Computed values

fluorite-type PtSn$_{2}$, biaxial ε$_{∥}$ = +1.2%, (110) plane; r²SCAN; density of states within about 0.2 eV of the Fermi level 0.322 states/eV per atom; mean Fermi velocity 9.169 10⁵ m/s; energy relative to the unstrained cell 2.680 meV/atom; mean in-plane stress, positive in tension 1.602 GPa